## C14H18O12S2Zn [P-1]
r2SCAN+rVV10 results
C11: 47.8 GPa
C12: 17.2 GPa
C13: 19.2 GPa
C22: 31.8 GPa
C23: 14.4 GPa
C33: 108 GPa

## Ca2Nb3O8 [C2/m]
r2SCAN meta-GGA results
C46: 8.1 GPa

## Mn2Pd4AlSn [R-3m]
r2SCAN meta-GGA results
C11: 233 GPa
C12: 113 GPa
C13: 96.0 GPa
C33: 232 GPa
C44: 40.4 GPa
C14: -29.0 GPa

## KSbI4 [C2/m]
r2SCAN+rVV10 results
C44: 7.0 GPa
C55: 5.9 GPa
C66: 6.7 GPa
C15: -1.4 GPa
C25: 0.6 GPa
C35: -0.4 GPa